First-principles data

| Formula | Symmetry | Case | Functional | Calculated band gap [eV] | lab value |
|---|---|---|---|---|---|
| CdMgSSe | P3m1, trigonal | -1% biaxial strain in the (0001) plane | HSE06 hybrid DFT | 2.36 | - |
| GeO4Ti | Cc, monoclinic | - | DFT (PBEsol) | 4.23 | - |
| zinc-blende GeSi | F-43m, cubic | +1% biaxial strain in the (111) plane | r2SCAN meta-GGA | 0.72 | Si0.5Ge0.5 (alloy, amorphous): optical gap 1.45 eV (film, hydrogenated a-Si,Ge:H, about 50 at.% Ge, glow discharge, Tauc plot) |
| AlB4N5 | I-4, tetragonal | +3% biaxial strain in the (001) plane | rSCAN | 4.11 | - |
| Ga3N8Sc5 | Pmmm, orthorhombic | on the lattice of Sc5In3N8 | evGW@r²SCAN | 1.90 | - |
| As6In7Sb | R3m, rhombohedral | - | r²SCAN50+SOC | 1.53 | - |
| Al2Te3 | Cc, monoclinic | at 1 GPa | HSE06 hybrid DFT | 2.15 | Al2Te3 (hexagonal, P63mc) at ambient pressure: band gap 2.3 eV |
| Ba2Li2S5Zr | C2/m, monoclinic | +1% biaxial strain in the (001) plane, other dimensions held | DSH | 2.55 | - |
| Cu2SSe3SiZn | Cm, monoclinic | +1.6% biaxial strain in the (001) plane, other dimensions held | PBE0 | 2.30 | - |
| K2Mg3P4Si | C222, orthorhombic | - | HSE06 hybrid DFT | 1.99 | - |
| K2Se4TlV | I-42m, tetragonal | at 1.5 GPa | DFT (PBEsol) | 1.07 | - |
| Al4As2NP | P3m1, trigonal | - | DFT (PBEsol) | 0.00 | - |